r2SCAN+D3(BJ) run on C10H14MgN4O8 (P-1) (remark: doubtful) finished: conduction-band effective mass = 3.24 m0
PBEsol run on Ba2O6ScTa (Pmm2, No. 25) (remark: doubtful) finished: conduction-band effective mass = 0.48 m0
HLE16 run on C7Si4Ti3 (R3m, No. 160), +2.4% biaxial strain in the (0001) plane (remark: doubtful) finished: conduction-band effective mass = 1.01 m0
LDA+U run on O5PRbTi (Pna21, No. 33) (remark: doubtful) finished: conduction-band effective mass = 2.22 m0